r2SCAN+rVV10 gives P63/mmc Ti2AlN(0001) on P42/ncm AuI(001) (remark: this method failed a lab check: work of separation) an interfacial work of separation of 0.248 J/m2.